First-principles data

Sc$_{2}$DyRb$_{3}$Te$_{6}$ (space group C2/m) | r2SCAN+rVV10 | m$_{h}$* along a 0.34 m_e | hole effective mass along [010] 0.34 m_e | hole effective mass m$_{h}$* normal to the (001) plane 2.9 m_e
C$_{5}$H$_{7}$N$_{11}$O$_{6}$ (space group P$\bar{1}$) | r2SCAN+rVV10 | occupation n_2p per N atom 2.9 | N 2p-band center vs. VBM (occupied states) -5.50 eV
PuCu$_{2}$Tl$_{2}$S$_{4}$ (space group C2/m) | DFT-r2SCAN | splitting between the top valence band and the next same-spin band 0.00 eV
PdRh$_{2}$NiSc$_{4}$ (space group R$\bar{3}$m) | DFT-r2SCAN | formation energy per atom -0.86 eV atom⁻¹